First-principles data

compound, space group, case, functional, longest distance from Ga to its first shell of neighbours [Å], strain normal to the (001) plane [%]
Au7 Ga2 In2, #12, "biaxial ε∥ = -1%, (001) plane", DFT-PBEsol, 2.716, 1.573